bare Ge(100), with buckled dimers (p(2×2)), etch step (*Ge)2(*GeCl)GeCl → (*Ge)2GeCl2 + *Ge (Cl moving from its neighbour; once the site has reacted with 1 Cl2), 1.28 nm² cell; r2SCAN+rVV10 (remark: this method missed its lab check on barriers); activation energy Ea 1.45 eV
α-cristobalite SiO2(101) with 4.9 Si-CH3 per nm², etch step (*O)3Si(CH3) + HF(g) → (*O)3SiF + CH4(g) (HF replacing CH3), 1.63 nm² cell; ωB97M-V//r2SCAN+rVV10 (remark: r2SCAN+rVV10 missed its lab check on barriers); activation energy from the adsorbed state 2.08 eV; TS energy relative to separated reactants 1.66 eV; ETS − E_products(ads) 3.33 eV
H-covered Si(110) surface, apart from the reacting sites, reaction AsH3(g) → AsH2* + H* (dissociative adsorption; AsH2 goes to the Si atom and H to the Ge atom) at two bonded surface atoms (bare Si and bare Ge), surface supercell of 1.25 nm²; HSE06-D3(BJ)//r2SCAN+rVV10 (remark: r2SCAN+rVV10 missed its lab check on barriers); activation energy from the adsorbed state 0.63 eV; transition state energy with respect to the isolated reactants -0.35 eV; energy barrier of the reverse step 1.90 eV
otherwise Cl-covered Si(001)-2×1, reaction GeH4(g) → GeH3* + H* (dissociative adsorption) at the two atoms of one dimer (bare Si and bare Si), 2.36 nm² cell; RPBE//r2SCAN+rVV10 (remark: r2SCAN+rVV10 missed its lab check on barriers); activation energy from the adsorbed state 0.28 eV; transition state energy with respect to the isolated reactants 0.20 eV; energy barrier of the reverse step 1.99 eV
amorphous Al2O3, reaction Al-O + HF → Al-F + H-O of one molecule with one Al-O bond, at one 1.88 Å bond picked for a low transition state, with the attacked Al bonded to 5 O, and the leaving O to 3 Al at angles of 94° and 131° to the bond; rev-vdW-DF2 on r2SCAN+rVV10 geometries (remark: barely checked against measurements; a learned potential made the glass; other bonds change too; probably about 0.2 eV too low, to judge by coupled cluster on molecules; the search is unsure in glasses with a metal; includes the molecule's move from another atom, where it may react more easily; next to no barrier is left with zero-point energy); E_act with respect to the molecule's most favorable state next to the bond 0.07 eV
clean (110) facet of W, reaction C5H14NSi* + NH3 → SiMe3(NMe2) + NH2* at a full inhibitor layer of (dimethylamino)trimethylsilane (bound by SiMe3(NMe2) → SiC5H14N* + ½ H2; 2.0 per nm²), supercell area of 1.48 nm²; RPBE//r2SCAN+rVV10 (remark: r2SCAN+rVV10 missed its lab check on layers' densities and losses; includes a rearrangement of the surface); activation barrier from the adsorbed state 1.60 eV
vitreous TiO2, reaction Ti-O + H2 → Ti-H + H-O of one molecule with one Ti-O bond, at one representative 2.22 Å Ti–O bond, attacked Ti coordinated by 6 O, leaving O by 4 Ti at 101°, 109° and 141° to that bond; r2SCAN+rVV10 (remark: barely checked against measurements; a learned potential made the glass; other bonds change too; probably about 0.2 eV too low, to judge by coupled cluster on molecules; the search is unsure in glasses with a metal; reducing the cations instead may be far more favourable); E_act with respect to the molecule's most favorable state next to the bond 1.81 eV
amorphous HfO2 with 6.7 OH/nm², reaction O-[C3H9Si]* + Hf(NEtMe)4 → O-Hf(NEtMe)3* + [C3H9Si]NEtMe (Hf(NEtMe)4 = tetrakis(ethylmethylamido)hafnium) at a full inhibitor layer of (dimethylamino)trimethylsilane (bound by SiMe3(NMe2) + H* → SiC3H9* + C2H7N; 2.5 per nm²), less one molecule per cell,, supercell area of 1.19 nm²; rev-vdW-DF2//r2SCAN+rVV10 (remark: not checked against measurements; crowded by its periodic images; one patch of a glass that a learned potential made; other bonds change too); activation barrier from the adsorbed state 1.37 eV
F-covered Ta(110) (3.3 F atoms per nm² on the terrace), etch step *TaOF2 + *F → TaOF3(g) (the Ta is an adatom, and takes F from the terrace), cell area 1.23 nm²; rev-vdW-DF2//r2SCAN+rVV10 (remark: not checked against measurements; its electronic state is in doubt); activation energy Ea 0.74 eV; ETS − E_products(ads) 0.22 eV; overall activation barrier including product desorption (maximum energy increase from any state to a subsequent one) 3.25 eV
bare TiN(100), reaction GaMe3 → C3H8Ga* + H* (by C-H scission, with the H going to the surface's N; GaMe3 = trimethylgallium), 1.16 nm² cell; optB88-vdW//r2SCAN+rVV10 (remark: r2SCAN+rVV10 missed its lab check on barriers); activation barrier from the adsorbed state 1.37 eV; TS energy relative to separated reactants 0.04 eV
β-Si3N4(0001) with 6.0 OH/nm² and 6.0 NH/nm², reaction O-H* + HfCpCl3 → O-Hf(C5H5)Cl2* + HCl (HfCpCl3 = trichloro(cyclopentadienyl)hafnium), supercell area of 1.50 nm²; HSE06-D3(BJ)//r2SCAN+rVV10 (remark: r2SCAN+rVV10 missed its lab check on barriers; includes a surface proton's move; the slab has a lower form); activation barrier from the adsorbed state 1.13 eV
clean Si(001)-(2×1) surface, reaction C (second layer) + Si (top layer) → C (top layer) + Si (second layer) (direct exchange between the top two layers; the two bonded atoms swap places directly, with no adatom or vacancy to help), surface supercell of 2.36 nm²; r2SCAN+rVV10 (remark: not checked against measurements; a bare dimer is flat rather than buckled in some state; a structure isn't fully relaxed; its electronic state is in doubt); activation energy from an intermediate 1.84 eV; backward barrier from an intermediate 2.33 eV; max(Ej − Ei) over all states i and later states j of the reaction path 1.84 eV
amorphous Si2N2O (1.7 NH2/nm², 3.4 OH/nm², 3.4 NH/nm²), reaction O-H* + PCl3 → O-PCl2* + HCl, supercell area of 1.18 nm²; optB88-vdW//r2SCAN+rVV10 (remark: r2SCAN+rVV10 missed its lab check on barriers; its edge-sharing tetrahedra may be unusually reactive; one patch of a glass that a learned potential made; the slab has a lower form); activation barrier from the adsorbed state 0.96 eV; TS energy relative to separated reactants 0.29 eV
vitreous InGaZnO4, reaction In-O + H2O → In-OH + H-O of one molecule with one In-O bond, one 2.12 Å bond, chosen for its low-lying saddle point, between the attacked In (bonded to 6 O) and the leaving O (bonded to 1 Zn and 2 In, at 116° and 138° to the bond); r2SCAN+rVV10 (remark: barely checked against measurements; a learned potential made the glass; other bonds change too; probably about 0.2 eV too low, to judge by coupled cluster on molecules; the search is unsure in glasses with a metal; includes the molecule's move from another atom, where it may react more easily; the attacked bond doesn't fully break); E_act with respect to the molecule's most favorable state next to the bond 0.11 eV
clean (111) facet of Cu, reaction C8H17S* → C8H17* + S* at a full inhibitor layer of 1-octanethiol (bound by OctSH → C8H17S* + ½ H2; 6.1 per nm²), supercell area of 1.48 nm²; optB88-vdW//r2SCAN+rVV10 (remark: r2SCAN+rVV10 missed its lab check on layers' densities and losses); activation energy barrier 1.40 eV
bare Ru(0001), reaction Ru(C6H6)(chd) → C12H13Ru* + H* (by C-H scission; Ru(C6H6)(chd) = (benzene)(1,3-cyclohexadiene)ruthenium), 1.01 nm² cell; r2SCAN+rVV10 (remark: this method missed its lab check on barriers; crowded by its periodic images; the adsorbed molecule has a nearly broken bond); activation barrier from the adsorbed state 0.90 eV
clean Si(001)-(2×1) with a single substitutional Sb in the top layer, at the nearest equivalent site not directly bonded to the reaction site, reaction SiH3CH3(g) → SiH2CH3* + H* (dissociative adsorption) at the two atoms of one dimer (bare Si and bare Si), surface supercell of 2.36 nm²; RPBE//r2SCAN+rVV10 (remark: r2SCAN+rVV10 missed its lab check on barriers); activation energy from the adsorbed state 0.32 eV; transition state energy with respect to the isolated reactants 0.30 eV; energy barrier of the reverse step 1.98 eV
bare (100) facet of MgO, ligand transfer O* + SF4 → O-SF3* + F*, which hands F to a top Mg atom (originally bonded to 5 O), cell area 1.41 nm²; rev-vdW-DF2//r2SCAN+rVV10 (remark: not checked against measurements); activation energy from the adsorbed state 0.62 eV; TS energy relative to separated reactants -0.60 eV; Eb,rev 0.12 eV
otherwise H-passivated Ge(001)-2×1 surface, reaction Ge2H6(g) → GeH3* + GeH3* (dissociative adsorption; GeH3 goes to the Sn atom and GeH3 to the Ge atom) at the two atoms of one dimer (bare Ge and bare Sn), surface supercell of 2.56 nm²; rev-vdW-DF2//r2SCAN+rVV10 (remark: r2SCAN+rVV10 missed its lab check on barriers; a lower path may exist); activation energy from the adsorbed state 1.15 eV; transition state energy with respect to the isolated reactants 0.66 eV; max(Ej − Ei) over all states i and later states j of the reaction path 1.15 eV
Cu2O(100) with 5.6×10¹⁴ cm⁻² bridging OH (copper native oxide model), reaction Ru(dmpd)2 → C14H21Ru* + H* (by C-H scission; Ru(dmpd)2 = bis(2,4-dimethylpentadienyl)ruthenium), supercell area of 1.43 nm²; rev-vdW-DF2//r2SCAN+rVV10 (remark: r2SCAN+rVV10 missed its lab check on barriers); activation barrier from the adsorbed state 1.43 eV; TS energy relative to separated reactants 0.68 eV
H-passivated Si(001)-(2×1) with a single P atom in the closest equivalent top-layer position that has no bond to the reaction site, reaction H* + H* → H2(g) (recombinative desorption) at the two atoms of one dimer (Si-H and Si-H), no H on P, 2.36 nm² surface cell; rev-vdW-DF2//r2SCAN+rVV10 (remark: r2SCAN+rVV10 missed its lab check on barriers); reaction barrier 2.51 eV; barrier for the back reaction of the adsorbed products 0.62 eV
β-ZrF4(100), ligand transfer F* + Sn(acac)2 → acac* + SnF(acac), which hands acac to a top Zr atom (originally bonded to 6 F), 1.54 nm² cell; r2SCAN+rVV10 (remark: this method missed its lab check on barriers; a lower path may exist); activation energy from the adsorbed state 0.02 eV; TS energy relative to separated reactants -1.75 eV; ETS − E_products(ads) 1.13 eV; overall activation barrier including product desorption (maximum energy increase from any state to a subsequent one) 1.66 eV